Compound & Space group & Case & Theory & Mean Fermi velocity vF [×10⁵ m/s] \\
\hline
YPt2Si2 & I4/mmm & r2SCAN structure & DFT (r2SCAN) & 6.20 \\